formula & space group & system & method & volume [Å³ per atom] \\
\hline
full-Heusler LiPd$_2$Ge & - & - & PW91 & 14.3 \\
TiVO$_3$ & #161 & -0.8% (11$\bar{2}$0) biaxial strain & PET-OMat-S+D3(BJ) (machine-learned potential) & 10.6 \\